Computed values

Bi2Mo3O12 [P21/c] by r2SCAN shifted to the HSE06 gap -> index of refraction along b at a wavelength of 589 nm 2.32, n(589 nm, E ⊥ ab) 2.41, refractive index for 589 nm light polarised parallel to the a-axis 2.47
cesium indium sulfide Cs3InS3 [C2/m] by r2SCAN + spin-orbit coupling -> valence-band spin splitting Δ_v 0.00 meV, valence-band spin-splitting strength α_v 0.00 eV Å, conduction-band spin splitting 0.00 meV, conduction-band spin-splitting coefficient α 0.00 eV Å
Ba3Cu2O5S2Sc2 [I4/mmm] by r2SCAN -> in-plane (ab) hole effective mass 0.90 m_e
Ca5Bi [Cmmm] by r2SCAN -> enthalpy of formation -0.35 eV per atom
Sc-Rh compound Sc5Rh2 [Ibam] by r2SCAN -> density of states at the Fermi level 1.07 per eV per atom
Ni24Pt5 [I-43m] by r2SCAN -> mean Bader basin volume V_Bader of Ni 10.4 Å³, mean Bader basin volume V_Bader of Pt 16.7 Å³
Li-Al-Sn compound Li9Al4Sn5 [P-3m1] by r2SCAN (remark: elastically unstable) -> elastic stiffness constant C11 68.4 GPa, elastic stiffness constant C12 27.3 GPa, elastic stiffness constant C13 16.4 GPa, elastic stiffness constant C33 59.0 GPa, elastic stiffness constant C44 -2.0 GPa, elastic stiffness constant C14 -10.6 GPa
iron tantalum silicide Fe2TaSi [Cmcm] by r2SCAN -> size of the spin moment per iron atom with spin-orbit interaction included 2.08 μ_B
Sr2HgO2Br2 [C2/m] by r2SCAN -> elastic stiffness constant C46 1.2 GPa
sodium cobalt gallium oxide Na2CoGa2O6 [C2/m] by r2SCAN+U -> effective electron mass in the a direction 3.9 m_e, effective electron mass in the b direction 26 m_e
magnesium scandium tantalum nitride MgSc2TaN4 [P2/m] by r2SCAN -> ε″ (interband, 0.5 eV) 2.1, ε″ (interband, 0.75 eV) 0.53, ε″ (interband, 1 eV) 0.45, ε″ (interband, 1.25 eV) 2.7, ε″ (interband, 1.5 eV) 1.8, ε″ (interband, 2 eV) 0.64
potassium indium protactinium chloride KInPaCl6 [P-31c] by HSE06 -> calculated band gap E_g 3.37 eV